{"formula": "Ge, doped with 10^20.55 cm⁻³ B, grown at 900 °C", "xc": "VASP (PBEsol)", "log₁₀ of the free-hole density nh in cm⁻³": 20.55, "acceptor ionisation energy [eV]": 0.00685}